Crystal & Symmetry & System & Method & net magnetization [Bohr magnetons per atom] \\
\hline
Ni2Pd2Au & Pmmm & 1 + 1 superlattice & MS-B86bl & 0.5 \\
orthorhombic WPtRhCo intermetallic & No. 28 & SL with (m, n) = (2, 2) & HISS & 0.4 \\
orthorhombic RuRhCo intermetallic & No. 25 & - & r2SCAN meta-GGA & 0.8 \\
orthorhombic Gd$_2$NiZn$_3$ intermetallic & No. 25 & - & DFT (PBEsol) & 2.4 \\
Pd2Pt2NiCu3 & P4/mmm & 2 + 2 superlattice & DFT (PBEsol) & 0.2 \\
tetragonal FeCrSiGe & No. 123 & SL with (m, n) = (2, 2) & DFT (PBEsol) & 0.3 \\
cubic Co$_2$GaGe (cobalt gallium germanide) & No. 225 & - & PBEsol+SOC & 0.3 \\
tetragonal CaCoSn intermetallic & No. 129 & - & r2SCAN meta-GGA & 0.4 \\